Calculated properties

We ran PBEsol on CuZnH3 (Pm-3m) (remark: doubtful: the cell is unstable against strain in DFT) and found that its elastic modulus C11 is 84.62 GPa, its elastic modulus C12 is 80.87 GPa and its elastic modulus C44 is -46.71 GPa.

We ran MACE-MPA-0 (machine-learned potential) on AgTaS3 (R3c) and found that its elastic modulus C11 is 73.33 GPa, its elastic modulus C12 is 89.14 GPa, its elastic modulus C13 is 57.26 GPa, its elastic modulus C33 is 90.32 GPa and its elastic modulus C44 is 1.62 GPa.

We ran SevenNet-0 (machine-learned potential) on ScFeS3 (Pm-3m) and found that its elastic modulus C11 is 184.1 GPa, its elastic modulus C12 is 74.81 GPa and its elastic modulus C44 is -0.67 GPa.

We ran PBE on Pb2HgSe3 (P-3m1) (remark: doubtful: the cell is unstable against strain in DFT) and found that its elastic modulus C11 is 55.64 GPa, its elastic modulus C12 is 55.46 GPa, its elastic modulus C13 is 38.36 GPa, its elastic modulus C33 is 68.09 GPa and its elastic modulus C44 is -10.01 GPa.

When Na2PdI6 (Fm-3m) is calculated with WC (remark: doubtful), the elastic modulus C11 is 12.14 GPa, the elastic modulus C12 is 24.76 GPa and the elastic modulus C44 is 8.23 GPa.

When Na2CdSe2O6 (R-3m) is calculated with MACE-MPA-0 (machine-learned potential) (remark: doubtful: the cell is unstable against strain in DFT), the elastic modulus C11 is 72.77 GPa, the elastic modulus C12 is 45.54 GPa, the elastic modulus C13 is 10.71 GPa, the elastic modulus C33 is 45.82 GPa and the elastic modulus C44 is -47.86 GPa.

We ran PBEsol on strontium magnesium tetrafluoride (SrMgF4) (P4/nmm) (remark: doubtful: the cell is unstable against strain in DFT) and found that its elastic modulus C11 is 99.07 GPa, its elastic modulus C12 is 102.8 GPa, its elastic modulus C13 is 49.13 GPa, its elastic modulus C33 is 206.8 GPa and its elastic modulus C44 is -1344 GPa.

We ran SevenNet-0 (machine-learned potential) on B2 FeRh (Pm-3m) and found that its elastic modulus C11 is 197.3 GPa, its elastic modulus C12 is 217.7 GPa and its elastic modulus C44 is 76.41 GPa.

When NaLiAg2Se2 (P4mm) is calculated with PET-OMat-S (machine-learned potential), the elastic modulus C11 is 68.96 GPa, the elastic modulus C12 is 16.21 GPa, the elastic modulus C13 is 28.64 GPa, the elastic modulus C33 is 57.47 GPa and the elastic modulus C44 is -2.93 GPa.

We ran r²SCAN+D3(BJ) on CdCl2 (P42/nmc) (remark: doubtful: the cell is unstable against strain in DFT) and found that its elastic modulus C11 is 48.78 GPa, its elastic modulus C12 is 62.17 GPa, its elastic modulus C13 is 25.55 GPa, its elastic modulus C33 is 28.52 GPa and its elastic modulus C44 is -1.31 GPa.

We ran PBEsol on InFeNAs (P3m1) (remark: doubtful: the cell is unstable against strain in DFT) and found that its elastic modulus C11 is 177.6 GPa, its elastic modulus C12 is 116.6 GPa, its elastic modulus C13 is 34.68 GPa, its elastic modulus C33 is 145.3 GPa and its elastic modulus C44 is -34.85 GPa.

We ran PBE on Cs2CuScI6 (Fm-3m) (remark: doubtful: the cell is unstable against strain in DFT) and found that its elastic modulus C11 is 15.14 GPa, its elastic modulus C12 is 22.49 GPa and its elastic modulus C44 is 11.20 GPa.

When Ta2CuAl5 (P4/mmm) is calculated with EAM (force field), the elastic modulus C11 is 151.6 GPa, the elastic modulus C12 is 166.6 GPa, the elastic modulus C13 is 96.07 GPa, the elastic modulus C33 is 123.8 GPa and the elastic modulus C44 is 37.94 GPa.

We ran PET-OMat-S (machine-learned potential) on PtNiGe (P6_3/mmc) and found that its elastic modulus C11 is 167.8 GPa, its elastic modulus C12 is 299.2 GPa, its elastic modulus C13 is 112.8 GPa, its elastic modulus C33 is 208.9 GPa and its elastic modulus C44 is 17.42 GPa.

When VWCO (P3m1) is calculated with PET-OMAD-S (machine-learned potential), the elastic modulus C11 is 226.7 GPa, the elastic modulus C12 is 205.2 GPa, the elastic modulus C13 is 246.7 GPa, the elastic modulus C33 is 402.3 GPa and the elastic modulus C44 is -59.22 GPa.

When Ag2SnF6 (P-31m) is calculated with PBE, the elastic modulus C11 is 53.52 GPa, the elastic modulus C12 is 41.24 GPa, the elastic modulus C13 is 46.02 GPa, the elastic modulus C33 is 65.69 GPa and the elastic modulus C44 is 5.24 GPa.

We ran r²SCAN on MnCo3 (Pm-3m) (remark: doubtful) and found that its elastic modulus C11 is 136.6 GPa, its elastic modulus C12 is 146.4 GPa and its elastic modulus C44 is 85.82 GPa.

When Ga2O2Se (I4/mmm) is calculated with SevenNet-0 (machine-learned potential), the elastic modulus C11 is 190.4 GPa, the elastic modulus C12 is 138.6 GPa, the elastic modulus C13 is 58.91 GPa, the elastic modulus C33 is 178.9 GPa and the elastic modulus C44 is -25.86 GPa.

We ran PBEsol on CdAg2Sn (Fm-3m) (remark: doubtful: the cell is unstable against strain in DFT) and found that its elastic modulus C11 is 71.11 GPa, its elastic modulus C12 is 87.27 GPa and its elastic modulus C44 is 9.59 GPa.

When lanthanum gadolinium oxide (LaGdO3) (P3m1) is calculated with MACE-MPA-0 (machine-learned potential), the elastic modulus C11 is 194.2 GPa, the elastic modulus C12 is 127.8 GPa, the elastic modulus C13 is 78.96 GPa, the elastic modulus C33 is 145.5 GPa and the elastic modulus C44 is 52.38 GPa.

When Ag4NBr (P-43m) is calculated with PET-OMat-S (machine-learned potential), the elastic modulus C11 is 19.02 GPa, the elastic modulus C12 is 45.88 GPa and the elastic modulus C44 is -1.28 GPa.

When Ag2In2SnSb (P-4m2) is calculated with MACE-MPA-0 (machine-learned potential), the elastic modulus C11 is 53.97 GPa, the elastic modulus C12 is 44.46 GPa, the elastic modulus C13 is 36.15 GPa, the elastic modulus C33 is 63.24 GPa and the elastic modulus C44 is -20.96 GPa.

We ran MACE-MPA-0 (machine-learned potential) on WVN2 (P4/mmm) and found that its elastic modulus C11 is 417.7 GPa, its elastic modulus C12 is 441.7 GPa, its elastic modulus C13 is 153.9 GPa, its elastic modulus C33 is 618.0 GPa and its elastic modulus C44 is 10.72 GPa.

We ran LDA+U on zinc(II) fluoride (ZnF2) (Fm-3m) (remark: doubtful: the cell is unstable against strain in DFT) and found that its elastic modulus C11 is 335.6 GPa, its elastic modulus C12 is 70.32 GPa and its elastic modulus C44 is -0.73 GPa.